r2SCAN meta-GGA run on interstitial N at the coincidence interface of Si-terminated NiSi2(111) with Ti-terminated TiN(111), area per solute 0.88 nm², supercell with 7:12 surface cells, rotation angle 10.9°, in-plane strains in TiN of -2.8% and -2.8% (remark: not checked against measurements; an idealized interface, with no sites tried inside the TiN) finished: energy of the solute at its most stable segregation site minus that at an interstitial site in bulk NiSi2 = -2.28 eV
DD-r²SCAN run on C (Fd-3m), substitutional Ni atom (Ni_{C}), net magnetization 3 μB (q = -1), 2 μB (q = -2) (remark: such values missed their lab check) finished: vertical luminescence energy for conduction-band electron capture, initial defect charge -1 = 0.55 eV, E_abs for electron photoemission to the conduction band from q = -2 (vertical) = 0.96 eV, vertical PL energy, valence band hole captured by the defect at q = -2 = 4.63 eV, vertical optical ionization energy, hole to the valence band, initial charge state -1 = 5.04 eV